When Pr2Ni3Ge5 (Ibam) is calculated with DFT-PBEsol, the density is 8.08 g/cm3, the energy relative to the most stable decomposition products is -3 meV atom⁻¹ and the DOS at E$_F$ is 0.31 per eV per atom. When rock-salt YAs is calculated with r²SCAN+rVV10, the formation enthalpy is -1.83 eV atom⁻¹. Experiment gives it a formation enthalpy of -77.4 kcal/mol (NaCl structure). When NbTlOBr$_4$ (C2, monoclinic) is calculated with r²SCAN+rVV10, the average volume per atom is 27.0 Å³ per atom. When VZn$_2$BiO$_6$ (P$\bar{1}$, triclinic) is calculated with DFT-r2SCAN, the density is 6.22 g/cm3, the energy relative to the most stable decomposition products is 3 meV atom⁻¹ and the cohesion energy is 4.62 eV atom⁻¹.